Q: What does r2SCAN give for Sc5TiW2Zn4 (I4mm, #107) (remark: doubtful: the cell and its end members may not have kept one structure)?
A: The alloy formation enthalpy from the P4/mmm parent compounds Ti3WZn2 and Sc3WZn2 is -17.15 meV/atom.